Calculated properties

ordered Si$_{0.5}$Ge$_{0.5}$ (F$\bar{4}$3m), primary Si recoil, one 11.9 eV recoil event along [-1 1 0.2] in a 144-atom cell at 0 K, 4-fold coordinated by Ge, launched 43° from the vector to a bonded neighbour, initial line of flight passing 0.5 Å from the Si atom 3.9 Å ahead | r2SCAN molecular dynamics | distance between the recoiling atom and its original site 3.75 fs into the recoil 0.34 Å | distance between the recoiling atom and its original site 5.03 fs into the recoil 0.45 Å | distance between the recoiling atom and its original site 7.69 fs into the recoil 0.67 Å | distance between the recoiling atom and its original site 12.07 fs into the recoil 1.00 Å | distance between the recoiling atom and its original site 16.92 fs into the recoil 1.32 Å | distance between the recoiling atom and its original site 25.26 fs into the recoil 1.83 Å
amorphous Ga-Zn-O with Ga:Zn = 1:2, Zn atom (neighbours O at 1.91, 1.91 and 2.10 Å; nearest metal Zn at 2.77 Å; 2.08 Å from the defect) with the most spin in its sphere at an O vacancy (charge +1; the missing O was bonded to 4 Zn; nearest metals Zn at 1.8 Å, Zn at 2.0 Å, Zn at 2.1 Å, Ga at 2.9 Å and Zn at 3.0 Å) | LAK on r2SCAN geometries (remark: a learned potential made the glass; this form is never the stable one in HSE06) | atomic s spin population ρ$_{s}$ in the PAW sphere 0.042 electrons | atomic p spin population (PAW sphere) 0.049 electrons | d component of the site-projected spin magnetisation (PAW sphere) 0.005 electrons
ZrCo$_{6}$Ge$_{6}$ (zirconium cobalt germanide) (P6/mmm), r2SCAN-relaxed structure | LAK + Boltzmann transport with a constant relaxation time (remark: the same calculation in r2SCAN missed its lab check on Hall coefficients for a constant mean free path; so anisotropic that a polycrystal's value can lie far from the mean) | ordinary Hall effect (OHE) coefficient in a weak a-axis magnetic field at 295 K (negative for electrons) 1.03 ×10⁻¹⁰ m³/C | low-field ordinary Hall coeff. (295 K, B ∥ c, n-type negative) 5.38 ×10⁻¹⁰ m³/C | direction-averaged ordinary low-field Hall coefficient R$_{H}$ at 295 K (negative for electrons) 2.48 ×10⁻¹⁰ m³/C
unsupported 6-cation-layer HfO$_{2}$ (001) slab cleaved from the tetragonal P42/nmc phase, indices based on a 3.6 × 3.6 × 5.2 Å unit cell, 2×1 in-plane supercell, no adsorbates | HSE06 on r2SCAN+rVV10 geometries (remark: not checked against measurements; it may have no barrier to the lower form; only metastable; the k-mesh can miss a band edge) | χ (bulk CBM, two-surface average) 2.79 eV
HfCl4 adsorbed on amorphous Al2O3 with 7.2 F per nm², coverage 0.90 per nm², intact | RPA@PBEsol//r2SCAN+rVV10 (remark: not checked against measurements; one small patch, and a learned potential made the glass; the surface is metastable, as it has a lower form; at best metastable, as a reacted form is lower in r2SCAN+rVV10) | adsorption energy (negative if bound) -1.16 eV
two-atom system of uncharged S and Os in free space, zero of energy at infinitely separated atoms, lowest electronic state obtained | scalar-relativistic PBE0 (remark: not checked against measurements; lacks spin-orbit coupling, which matters here) | interaction energy ΔE$_{int}$ at 1.6 Å 1.755 eV | interaction energy ΔE$_{int}$ at 1.8 Å -2.833 eV | interaction energy ΔE$_{int}$ at 2 Å -4.294 eV
HfO2/SiO2 on Si0.75Ge0.25(001) strained to Si, Ge atom (bonded to 3 Si at 2.33 to 2.35 Å and 1 Ge at 2.40 Å; 2.0 Å into the Si0.75Ge0.25 from the Si0.75Ge0.25/SiO2 interface at the channel's upper face) in a stack | HSE06 ΔSCF (remark: atoms' shifts narrowly missed their lab check; one small model of the interface; the alloy is an ordered stand-in) | Ge 2p core-level shift with respect to the mean binding energy in the Si$_{0.75}$Ge$_{0.25}$ interior -0.26 eV
gaseous Co(CO), name: carbonylcobalt | r2SCAN-D4//ωB97X-D3(BJ) | electronic energy difference E(quartet) − E(doublet) 0.32 eV
a-SiO$_{2}$ slab with 4.1 surface OH per nm², HfCl4 adsorbed on a full inhibitor layer of CF3COOH (bound by CF3COOH + OH* → C2O2F3* + H2O; 3.4 per nm²), surface cell area 1.45 nm² | transition-state theory on rev-vdW-DF2//r2SCAN+rVV10 (remark: not checked against measurements; one patch of a glass that a learned potential made; the slab has a lower form; with estimated vibrations) | log10 of the rate constant for non-dissociative desorption in s⁻¹ at 150 °C 12.0
an O vacancy in amorphous Ga-Zn oxide (Ga:Zn = 1:5), 150-atom sample no. 6, Fermi level at the conduction band minimum, against ½O2 | r2SCAN (remark: a learned potential made the glass; not checked against measurements; corrected for the glass's own relaxation) | formation energy of the energetically most favourable site, charge +2 2.33 eV
Si, carbon in an interstitial position, charge +1, spin 1/2, about C2v symmetry, nucleus: Si with 4 Si at 2.29 to 2.36 Å, 3.39 Å from the atom with the most spin, mean of 2 alike | r2SCAN on HSE06 geometries | spin density integrated over the atom's Voronoi cell 0.040 electrons
two-atom system of uncharged Ga and Pb in free space, zero of energy at infinitely separated atoms, lowest electronic state obtained | scalar-relativistic r2SCAN (remark: not checked against measurements) | interaction energy ΔE$_{int}$ at 0.35 Å 8813.6 eV | interaction energy ΔE$_{int}$ at 0.4 Å 6072.7 eV | interaction energy ΔE$_{int}$ at 0.45 Å 4298.9 eV | interaction energy ΔE$_{int}$ at 0.5 Å 3075.4 eV | interaction energy ΔE$_{int}$ at 0.6 Å 1624.4 eV | interaction energy ΔE$_{int}$ at 0.7 Å 921.8 eV
reaction dmap* + N2H4* → Hdmap* + NH2NH* on Ni(111), Hdmap: 1-dimethylamino-2-propanol, dmap: 1-dimethylamino-2-propoxide | RPBE//rev-vdW-DF2 (remark: the saddle is only one stage's, and another may be higher; DFT didn't follow the whole path) | activation energy E$_{a}$ (reference: reactants adsorbed separately) 0.74 eV
Ta$_{2}$N (tantalum nitride) (P$\bar{3}$m1), random distribution of tantalum vacancies, concentration 5% on the tantalum sublattice, 3.0 per 100 sites overall | r2SCAN on PBEsol geometries | DOS at E$_{F}$ 0.38 states/(eV atom)
amorphous Ga-Zn oxide (Ga:Zn = 5:1), O atom (bonded to 3 Ga at 1.82 to 1.95 Å) (the lower in coupling of 2 such), defect-free, quenched sample 1 | LAK on r2SCAN geometries (remark: such values missed their lab check; a learned potential made the glass) | ¹⁷O quadrupolar coupling constant C_Q 5.20 MHz
SiH$_{3}$N(CH$_{3}$)$_{2}$(a) → N(CH$_{3}$)$_{2}$(a) + SiH$_{3}$(a) on the tungsten (110) surface | rev-vdW-DF2 (remark: this method missed its lab check; it probably has a faster way to split) | activation energy from the adsorbed reactant 0.47 eV | apparent activation energy relative to the gas-phase reactant -2.81 eV
Dy$_{2}$O$_{3}$ (dysprosium oxide) (Ia$\bar{3}$), zinc in an interstitial position | HSE06 (remark: a lower state may be missing; a charge may not be stable; the host's gap may be too narrow; this method missed its lab check; 4f levels left out) | trap level E$_{t}$ − E$_{v}$ (−/2−) 5.23 eV | trap depth E$_{c}$ − E$_{t}$ (−/2−) 0.24 eV
adsorbed BH$_{3}$ on hydroxylated anatase-TiO$_{2}$(001), 4.7 terminal OH/nm², associative (non-dissociative) adsorption at 0.78 nm⁻² | r2SCAN+rVV10 (remark: not checked against measurements; the real surface's reconstruction is left out; at best metastable, as a reacted form is lower in r2SCAN+rVV10) | adsorption energy per half B$_{2}$H$_{6}$ molecule consumed, free B$_{2}$H$_{6}$ as reference -0.18 eV
Cl adsorbed on free-standing monolayer 1T-SnSe$_{2}$ | HSE06 (remark: such sites, shapes and spins missed their lab check) | total magnetic moment (spin only) in charge state +1 0.0 Bohr magnetons | nearest-neighbour Cl–Se distance in charge state +1 2.14 Å | height of chlorine above the surface atomic plane of the 2D layer (charge state +1) 2.05 Å | Cl Bader charge, charge state +1 -0.28 e | total magnetic moment (spin only) in charge state 0 1 Bohr magnetons | nearest-neighbour Cl–Se distance in charge state 0 2.33 Å
cyclo[C(C(C)(CH))CCC(CH$_{3}$)(O)CHCH]* on Ru(10$\bar{1}$1) | rev-vdW-DF2 | net Bader charge of the adsorbate -2.02 e | work-function difference between the surface with and without the adsorbate, one adsorbate per 1.59 nm² -0.50 eV | largest harmonic frequency of the adsorbed species 3067 cm^-1
the gas-phase ion-pair formation e⁻ + tBu → Me2C=CH2⁺ + H⁻ + e⁻, parent molecule: tert-butyl radical | CCSD(T)//ωB97X-D3(BJ) (remark: not checked against measurements) | thermochemical threshold E$_{th}$(0 K) 9.94 eV
Pca2₁ HfO$_{2}$ with Gd on 3.12% and Nb on 3.12% of the cation sites, stress-free cell, one SQS of composition Hf$_{30}$GdNbO$_{64}$, uniform +P to -P reversal, polar ↔ spacer layers | PBEsol (remark: not checked against measurements; another path to the same state is lower) | barrier height for polarization switching 83.2 meV per formula unit
gas-phase reaction Ti(NMe2)2(OH)2 → Ti(NMe2)(OH)2 + NMe2 | PBE0-D3(BJ) | r(Ti-N), leaving ligand, reactant geometry 1.886 Å | total Wiberg-Mayer bond index to the leaving ligand 0.99 | relaxed force constant of the bond that breaks 320 N/m | atoms-in-molecules (AIM) charge on the leaving ligand in the reactant -0.49 e | vertical bond dissociation energy, electronic energy only 339 kJ/mol
a-Si$_{3}$N$_{4}$ surface bearing 4.3 NH$_{2}$ groups and 4.3 NH groups per nm², reaction [C4H7O2]* + Ru(EtCp)2 → EtCp* + [C4H7O2]Ru(EtCp) (Ru(EtCp)2 = bis(ethylcyclopentadienyl)ruthenium) at a full inhibitor layer of butanoic acid (bound by nPrCOOH + NH2* → C4H7O2* + NH3; 4.3 per nm²), less one molecule per cell,, surface cell area 1.16 nm² | optB88-vdW//r2SCAN+rVV10 (remark: not checked against measurements; from a constrained structure, not a true saddle; its edge-sharing tetrahedra may be unusually reactive; one patch of a glass that a learned potential made; the slab has a lower form) | transition-state energy relative to the separated reactants 4.20 eV | activation barrier relative to the adsorbed state 5.21 eV